{"formula": "ordered Cs0.2Rb0.8I", "sg": "R-3m", "xc": "PBEsol", "lowest optical-branch frequency at the BZ center (negative for an imaginary mode) [cm^-1]": 23.15}
{"formula": "intermetallic CoNiCu3Al5", "sg": "P4mm", "xc": "PBEsol", "lowest optical-branch frequency at the BZ center (negative for an imaginary mode) [cm^-1]": 88.90}